DFT results

crystal & space group & case & functional & result \\
\hline
ZnN6 & #5 & -2.4% biaxial (001) strain at constant perpendicular cell length & GGA-PBEsol & theoretical E_g (direct) 3.332 eV \\
KNa5H4F2 & #8 & - & GGA-PBEsol & transverse acoustic velocity v_T in polycrystalline form 3.213 km s⁻¹; elastic-constant Debye temperature T_D 434.0 K \\
Na3InP2 & #72 & (001) biaxial strain, ε = -2% & GGA-PBEsol & minimum optical phonon frequency ω_min at the Γ point (imaginary modes negative) 10.02 cm⁻¹ \\
Mg2TiO4 & P-3m1 & - & RS-DDH & theoretical E_g 7.25 eV \\